Calculated properties

substitutional vanadium (V on Mo) in free-standing 1L 2H-MoTe2 | HSE (remark: such sites, shapes and spins missed their lab check) | minimum V–Te distance for defect charge -1 2.68 Å | Bader charge of V for the defect in charge state -1 1.07 e
α-Sb2Te3, vanadium-on-antimony substitution | HSE (remark: this charge state isn't settled) | d_NN(V–Te) at q = -1 2.88 Å | off-center displacement of V (charge state -1) 0.22 Å